First-principles data

non-crystalline In–Ga–Zn oxide with [In]:[Ga]:[Zn] = 2:3:1, H atom (of a hydroxyl; nearest O at 0.971 and 2.47 Å; its O has Ga at 2.18 Å (which has 5 O), In at 2.21 Å (6 O), In at 2.45 Å (4 O)) at interstitial H (charge -1; as a hydroxyl; nearest metals Ga at 2.5 Å, In at 2.7 Å, Ga at 2.9 Å, In at 2.9 Å and Ga at 3.1 Å) | HSE06 on r2SCAN geometries (remark: such values missed their lab check, which had only other elements; a learned potential made the glass; metals trap two of the electrons, and in HSE06 such forms are almost never as stable as charge +1) | ²H quadrupole coupling constant C_Q 0.293 MHz | asymmetry η$_Q$ of the quadrupole coupling tensor 0.01